| Formula | Space group | Case | Method | Remark | Result |
|---|---|---|---|---|---|
| WMo5 | P4/mmm | uniaxial [001] strain of -1.6% | EAM (force field) | - | volume 15.6 A^3/atom |
| NaMgSb | P4/nmm | - | RPBE | doubtful: it includes the strain energy of another functional's geometry | ΔEf -0.51 eV atom⁻¹ |